Computed values

| compound | system | method | remark | isotropic hyperfine interaction constant of the ¹⁷O nucleus [MHz] | ¹⁷O hyperfine tensor eigenvalue closest to zero [MHz] | intermediate-magnitude principal component of the oxygen-17 hyperfine interaction [MHz] | largest-magnitude principal component of the oxygen-17 hyperfine interaction [MHz] |
|---|---|---|---|---|---|---|---|
| amorphous InGaZnO4 (a-InGaZnO4) | O atom (neighbours Zn at 1.96 Å (which has 5 O), In at 2.12 Å (4 O), In at 2.16 Å (5 O), In at 2.36 Å (7 O); 3.14 Å from the defect) at an O vacancy holding one H (charge 0; as H on metal; the missing O was bonded to 2 In and 1 Zn; nearest metals In at 2.0 Å, In at 2.0 Å, Zn at 2.2 Å, Ga at 2.9 Å and Ga at 3.0 Å) | LAK on r²SCAN geometries | not checked against measurements; a learned potential made the glass; it may ionize in a larger cell; this form is never the stable one in HSE06 | -79.0 | -67.0 | -67.0 | -103 |